DFT results

AMSET without the carriers' screening of phonons (r2SCAN's bands fitted to HSE06's, with spin-orbit coupling) predicts that Cs$_{2}$Te$_{3}$ (space group Cmc2$_{1}$, no. 36) has a fraction of electron scattering due to polar phonons in the pure crystal at 300 K of 92 %, an n-type power factor anisotropy at 300 K (AMSET, best-axis peak over worst-axis value at the same doping) of 33.3, a maximum n-type power factor along the best axis at 300 K (AMSET) of 9.0 μW/(cm K²), an n-type electrical conductivity from AMSET at a carrier density of 10¹⁹ cm⁻³ and T = 300 K of 58 S/cm and an electron drift mobility μ computed using AMSET at a carrier density of 10¹⁹ cm⁻³ and 300 K of 36 cm²/(V s).

AMSET without the carriers' screening of phonons (r2SCAN's bands fitted to HSE06's, with spin-orbit coupling) predicts that kesterite Cu2ZnGeS4 (space group I-4) has a fraction of electron scattering due to polar phonons in the pure crystal at 300 K of 90 %, an n-type power factor anisotropy at 300 K (AMSET, best-axis peak over worst-axis value at the same doping) of 1.3, a maximum n-type power factor along the best axis at 300 K (AMSET) of 6.4 μW/(cm K²), an n-type electrical conductivity from AMSET at a carrier density of 10¹⁹ cm⁻³ and T = 300 K of 281 S/cm and an electron drift mobility μ computed using AMSET at a carrier density of 10¹⁹ cm⁻³ and 300 K of 176 cm²/(V s).

AMSET without the carriers' screening of phonons (r2SCAN's bands fitted to HSE06's, with spin-orbit coupling) gives Sb$_{2}$SeS$_{2}$ (space group R-3m, no. 166) a fraction of electron scattering due to polar phonons in the pure crystal at 300 K of 96 %, an n-type power factor anisotropy at 300 K (AMSET, best-axis peak over worst-axis value at the same doping) of 38.1, a maximum n-type power factor along the best axis at 300 K (AMSET) of 6.1 μW/(cm K²), an n-type electrical conductivity from AMSET at a carrier density of 10¹⁹ cm⁻³ and T = 300 K of 194 S/cm and an electron drift mobility μ computed using AMSET at a carrier density of 10¹⁹ cm⁻³ and 300 K of 121 cm²/(V s).